Simulation summary

TPSS run on tetragonal KNiPS4 (space group P42/mnm), +3% biaxial strain in (001), no Poisson relaxation finished: CBM effective mass = 1.37 m_e
PBE+U run on rhombohedral Mg2O6SiZr (space group R3), constrained to the Mg2TiSiO6 lattice (remark: doubtful) finished: CBM effective mass = 2.18 m_e
LDA (VWN) run on trigonal PtS4Sn (space group P3m1) finished: CBM effective mass = 0.53 m_e
r²SCAN run on monoclinic O6SiTi2 (space group C2), -2% [001] uniaxial strain (remark: doubtful) finished: CBM effective mass = 1.82 m_e
LDA (VWN) run on platinum diselenide, atomically thin sheet finished: CBM effective mass = 0.28 m_e
PW91 run on cubic HfO6Pb2Ti (space group Fm-3m) (remark: doubtful) finished: CBM effective mass = 0.80 m_e
rVV10 run on orthorhombic F3PY2 (space group Cmmm), at p = 6 GPa finished: CBM effective mass = 0.78 m_e
r²SCAN run on hexagonal boron nitride (space group P-6m2), (0001) biaxial strain, ε = +4.5% (remark: doubtful) finished: CBM effective mass = 0.81 m_e
PBEsol run on monoclinic Ge3N8Si2Sn (space group Pm), ε = -1.5% along [100], all other strain components zero finished: CBM effective mass = 0.32 m_e
PBE run on tetragonal NbO6ScSn2 (space group P4/mmm) finished: CBM effective mass = 0.43 m_e
r²SCAN run on cubic Cd4SeTe3 (space group P-43m) finished: CBM effective mass = 0.09 m_e
r²SCAN run on Zr2SnSiO8 (space group Pmmm) finished: CBM effective mass = 0.56 m_e
PBE run on rhombohedral MgS3Se2Zn4 (space group R3m), ε = +2.4% along [1-100], all other strain components zero finished: CBM effective mass = 0.14 m_e
PBEsol run on orthorhombic GeSi15 (space group Amm2), (010) biaxial strain, ε = +0.5% (remark: doubtful) finished: CBM effective mass = 0.26 m_e
revTPSS run on tetragonal CdTe2Zn (space group P-4m2), (001) biaxial strain, ε = -1% finished: CBM effective mass = 0.09 m_e
LDA run on tetragonal aluminum orthophosphate (space group I-4) finished: CBM effective mass = 0.57 m_e
PBEsol+D3 run on Ga3AlN4 (space group P3m1), -0.8% uniaxial strain along [0001] finished: CBM effective mass = 0.21 m_e
PBE+D3(BJ) run on monoclinic AlGaO3 (space group Cm) finished: CBM effective mass = 0.31 m_e
PBE run on rhombohedral LiS2Sb (space group R-3m) finished: CBM effective mass = 0.28 m_e
PBEsol run on monoclinic AlIn4N5 (space group C2/m), (001) biaxial strain, ε = +2% finished: CBM effective mass = 0.09 m_e
TPSS run on Mg3Cd4HgSe8 (space group Pm) finished: CBM effective mass = 0.12 m_e
revPBE run on monoclinic Al2Ga2O8Sn (space group C2/m), +2% [001] uniaxial strain finished: CBM effective mass = 0.31 m_e
PBEsol run on tetragonal Al2GaP3 (space group I-4m2), (100) biaxial strain, ε = -2% finished: CBM effective mass = 0.33 m_e
WC run on ZrO2 (space group Pca21) (remark: doubtful) finished: CBM effective mass = 1.82 m_e
LDA run on orthorhombic SSeSn2 (space group Amm2) finished: CBM effective mass = 0.20 m_e
PBE run on trigonal C4Ge3Ti (space group P3m1) finished: CBM effective mass = 0.47 m_e
BLYP run on cubic Ba2O6TeZn (space group Fm-3m), (001) biaxial strain, ε = -1% finished: CBM effective mass = 0.20 m_e
PBE run on Ta2O5 (space group Cmmm) (remark: doubtful) finished: CBM effective mass = 0.41 m_e
rVV10 run on AlB5As6 (space group P-62m) finished: CBM effective mass = 0.33 m_e
GLLB-SC run on trigonal Mo2Se3Te (space group P-3m1) finished: CBM effective mass = 0.67 m_e
PBEsol run on monoclinic Al4AsP3 (space group Pm), (100) biaxial strain, ε = +0.75% finished: CBM effective mass = 0.32 m_e
optB88-vdW+U run on trigonal Cd2SSeTe2Zn2 (space group P3m1) finished: CBM effective mass = 0.09 m_e